DFT (PBEsol) predicts that Bi substituting for Sb (5-fold site) in Ba2ScPd4Sb3 (P-4m2) (16.7% Bi) has an average DOS within approximately ±0.4 eV of the Fermi level of 0.563 states/eV per atom. DFT (r2SCAN) gives a neutral In vacancy (site 3 of 5) in In5GaNAs5 (P1) (24-atom cell) an average outward breathing displacement of the defect's nearest neighbours of -0.287 angstrom and a displacement d_max of the most displaced host atom of 0.328 angstrom. hybrid DFT (HSE06) gives a substitutional Sr impurity at the Ru site (Sr_Ru) in RuAl2 (Fddd) (1 in 8) a computed HOMO-LUMO gap of 0.000 eV and a maximum local spin moment of 0.001 μ_B. DFT (r2SCAN) gives In substituting for Si (4-fold site) in La2AuCu4Si3 (C222) (1 in 9) an average DOS within approximately ±0.4 eV of the Fermi level of 0.417 states/eV per atom. SCAN+rVV10 predicts that a neutral Se vacancy (V_Se) (site 1 of 2) in RbCrSe2 (R3m) (28-atom cell, from the pure elements) (remark: doubtful: it includes the strain energy of another functional's geometry) has a formation enthalpy of 3.34 eV. DFT (PBEsol) gives a neutral Y vacancy (Vac_Y) in YVN2 (P6_3/mmc) (32-atom cell, from the pure elements) a formation enthalpy of 4.26 eV. hybrid DFT (HSE06) gives Sc2In2Al2GaN7 (Cm) a V/N of 10.6 Å3/atom. PBEsol+DMFT predicts that La2Rh2Au (P4/mbm) has a largest local d moment surviving at long times in the paramagnet of 0.032 μ_B, a highest instantaneous on-site magnetic moment of the d electrons of 1.167 μ_B and a quasiparticle mass enhancement 1/Z of 1.060. vdW-DF2 gives the (101) face of VCo3Ga2 (P4/mmm) (10.4 Å film) (remark: doubtful: it includes the strain energy of another functional's geometry) a γ_surf of 1.54 J m⁻². HSE06+D3(BJ) gives a substitutional Se impurity at the Te site (Se_Te) (3-fold site) in δ-Sb2Te (8.33% Se) (remark: doubtful) an average DOS within approximately ±0.4 eV of the Fermi level of 0.136 states/eV per atom. DFT (PBEsol) gives the (001) face of TiCoAl (Cmcm) (10.0 Å film) a γ_surf of 2.18 J m⁻². rev-vdW-DF2 predicts that a substitutional Cd impurity at the Al site (Cd_Al) in Y3AlO6 (Cmc2_1) (1 in 4) (remark: doubtful: it includes the strain energy of another functional's geometry) has a substitution energy E_sub of 7.34 eV. r²SCAN+rVV10 gives a sheet of GeSbTe3 (R3m) (2 layers) (remark: doubtful) an average DOS within approximately ±0.2 eV of the Fermi level of 0.440 states/eV per atom. DFT (PBEsol) predicts that a substitutional Ti impurity at the Sc site (Ti_Sc) in ScRhZn4 (F-43m) (1 in 4) has a net spin magnetic moment per cell of 1 μ_B and a maximum local spin moment of 0.846 μ_B. DFT (r2SCAN) predicts that Ni on a lattice site (Ni_B) (7-fold site) in alpha-rhombohedral B (1 in 48) has a substitution energy E_sub of 1.52 eV. DFT (r2SCAN) gives a neutral interstitial O atom (O_i) in ScZr7 (Immm) (24-atom cell, Zr-rich) a formation enthalpy of -6.01 eV.